Computed values

PBEsol run on strontium lanthanum manganese oxide Sr2LaMn2O7 (space group I4mm), AFM, alternating (110) planes finished: total magnetic moment per atom = 0.00 μB/atom
r2SCAN run on Na2GeI4 (space group I4/mmm) finished: conduction-band effective mass = 0.14 mₑ
LDA run on Zr3S2Se2Te2 (space group P-3m1), biaxially strained by +1% in the (0001) plane finished: DOS within ~0.2 eV of EF = 0.208 states/eV per atom
r2SCAN run on CsRbBr2I4 (space group R-3m) finished: elastic constant C13 = 0.49 GPa, elastic constant C33 = 33.92 GPa, elastic constant C44 = 2.30 GPa, Voigt-Reuss-Hill Poisson ratio ν_VRH = 0.326, longitudinal sound velocity vl (polycrystalline) = 1.827 km/s, S-wave velocity of the polycrystalline material = 0.928 km/s
HSE06 run on magnesium mercury zinc telluride MgHg2Zn3Te6 (space group P3m1), biaxially strained by -2.4% in the (10-10) plane finished: volume = 31.0 A^3/atom
r2SCAN run on BaNiSe2O8 (space group R-3) finished: formation energy = -1.38 eV atom⁻¹
r2SCAN+rVV10 run on C16H11ClO (space group P1) (remark: doubtful) finished: conduction-band effective mass = 5.77 mₑ
r2SCAN run on hafnium nitride Hf5N4 (space group I4/m) finished: lattice parameter a = 7.093 angstrom, cell length c = 4.559 angstrom, crystal density = 13.73 g/cm3, avg. NN distance rNN = 2.197 angstrom, distance from nitrogen to the closest atom in its first coordination shell = 2.189 angstrom, distance from nitrogen to the furthest atom in its first coordination sphere = 2.280 angstrom
r2SCAN run on Ni-Pd-In compound Ni5PdIn9 (space group P31m) finished: DOS within ~0.4 eV of EF = 0.317 states/eV per atom
LDA run on hafnium silicide Hf8Si (space group I4/mmm) finished: volume = 19.6 A^3/atom
HSE06 run on Sc5Ag4Al (space group P4/mmm) finished: DOS within ~0.2 eV of EF = 0.536 states/eV per atom
MACE-MPA-0 (machine-learned potential) run on ordered Rb0.5K0.5O3 (space group C2/m) (remark: doubtful: it relaxed to a cell whose proportions differ from the given one's by over 8%) finished: softest optical mode frequency at q = 0 (negative if unstable) = -46.23 cm-1
PET-OMat-S (machine-learned potential) run on Sr2CoAsO6 (space group I4/m) (remark: not the ground state) finished: softest optical mode frequency at q = 0 (negative if unstable) = -118.3 cm-1
r2SCAN run on CdH2F4 (space group Fddd) finished: formation energy = -2.03 eV atom⁻¹
PBEsol run on Pt2PSb2Cl (space group P21), using the Pd2PSb2Cl cell parameters finished: calculated band gap Eg = 0.00 eV
MACE-MPA-0 (machine-learned potential) run on CoGeSi (space group P63/mmc) finished: volume = 14.6 A^3/atom